First-principles data

Compound, Case, Theory, Remark, "Nearest-neighbour As–Cu distance, charge state 0 [Å]", Arsenic displacement from the lattice site in the 0 charge state [Å], "Nearest-neighbour As–Cu distance, charge state -1 [Å]", Arsenic displacement from the lattice site in the -1 charge state [Å]
cuprite red copper oxide, As_O, DD-RSH-CAM, this charge state isn't settled, 2.22, 0.35, 2.22, 0.19